First-principles data

| Formula | Symmetry | Method | Remark | Enthalpy of mixing ΔH_mix from the P6/mmm end members TiB2 and ScB2 [meV/atom] |
|---|---|---|---|---|
| ScTiB4 | Immm | r²SCAN | doubtful: it includes the strain energy of another functional's geometry | 21.15 |